First-principles data

amorphous InGaZnO4 cooled from the melt at 3 K/ps, O atom (neighbours Ga at 1.90 Å (which has 4 O), Zn at 1.95 Å (4 O), In at 2.18 Å (5 O), In at 2.36 Å (6 O); 2.63 Å from the defect) at an O vacancy (charge 0; the missing O was bonded to 1 In, 1 Ga and 2 Zn; nearest metals Ga at 1.5 Å, Zn at 1.5 Å, In at 2.2 Å, Zn at 2.5 Å and Zn at 3.6 Å) by r2SCAN meta-GGA (remark: such values missed their lab check; a learned potential made the glass; the sign means little, as η is near 1) => electric quadrupole coupling constant C_Q of the O-17 nucleus 2.92 MHz, quadrupolar asymmetry parameter ηQ 0.85